Calculated properties

VW2NbS8 [Pmm2] (uniaxially strained by +2% along [100]) was studied in PBE+D3(BJ), where its total magnetic moment per atom equals 0.12 μ_B/atom.